Simulation summary

Within r²SCAN+rVV10, a (10$\bar{1}$4)-oriented surface of rhombohedral InGeTe$_3$ (R$\bar{3}$) (Te termination above InTe and Ge) is found to have a scalar surface stress ½ Tr f (positive if tensile) of 0.3 N/m. A (112)-oriented surface of infinite-layer CaCuO$_2$ (half a plane of O termination above CaCu) was studied in DFT-r2SCAN, where its scalar surface stress ½ Tr f (positive if tensile) equals -0.3 N/m. A (001)-oriented surface of monoclinic BiFeO (P2/c) (O termination above Fe) was studied in r²SCAN+rVV10, where its scalar surface stress ½ Tr f (positive if tensile) equals -1.4 N/m. A (131)-oriented surface of monoclinic Sc$_6$AsS$_5$ (C2/m) (Sc$_6$AsS$_5$ termination above Sc$_6$AsS$_5$) was studied in DFT-r2SCAN, where its scalar surface stress ½ Tr f (positive if tensile) equals 1.9 N/m. A (100)-oriented surface of tetragonal Sc$_4$RuPt$_3$ (P4/mmm) (half a plane of Sc termination above RuPt$_3$) was studied in DFT-r2SCAN, where its scalar surface stress ½ Tr f (positive if tensile) equals 1.5 N/m. Within DFT-r2SCAN, the (101) surface of ScHf2Fe3 (P4/mmm) (ending in HfFe over ScFe) is found to have a scalar surface stress ½ Tr f (positive if tensile) of 1.6 N/m. Within r²SCAN+rVV10, the (100) surface of PtPb3Bi (P42/mnm) (ending in Bi over Pb) is found to have a scalar surface stress ½ Tr f (positive if tensile) of 0.9 N/m. The (110) surface of TmAu2 (I4/mmm) (ending in TmAu2 over TmAu2) was studied in DFT-r2SCAN, where its scalar surface stress ½ Tr f (positive if tensile) equals 1.7 N/m.